Simulation summary

## HfScGe2N5 (space group P-1)
r2SCAN results
formation enthalpy: -1.0 eV atom⁻¹